Simulation summary

compound	symmetry	functional	result
LaTiO2N	I4/mcm	r²SCAN+rVV10	density 6.39 g/cm³; energy above competing phases 23 meV/atom; cohesive energy 6.97 eV/atom
Hf4Nb2O13	Ima2	HSE	magnetic moment 0.00 μB per atom
Zr3Co	Cmcm	r²SCAN	shear modulus 40 GPa; Young's modulus 106 GPa
ThNiP	I41md	r²SCAN	density 9.74 g/cm³; energy above competing phases -45 meV/atom; cohesive energy 5.96 eV/atom; states at Fermi level 0.60 per eV per atom